First-principles data

* YScSi2 in Amm2, at the lattice parameters of YScGe2: r²SCAN average nearest-neighbour interatomic distance 2.712 Å, average Si-site bond length (9 nearest neighbors) 2.864 Å
* Ag2In2SeS3 in C2, ε_biax = +1.5% in the (001) plane, all other strains zero: HSE average nearest-neighbour interatomic distance 2.539 Å, shortest center-to-vertex distance in the S coordination polyhedron 2.499 Å, longest S–neighbour distance in the first coordination sphere 2.624 Å
* RbRhSe2 in R-3m, on the lattice of CsRhSe2: r²SCAN average nearest-neighbour interatomic distance 2.793 Å, average Rb-site bond length (6 nearest neighbors) 3.479 Å
* Mg3ZnGe2O8 in R-3m, on the lattice of Mg3ZnSi2O8: r²SCAN average nearest-neighbour interatomic distance 1.829 Å, average Ge-site bond length (4 nearest neighbors) 1.753 Å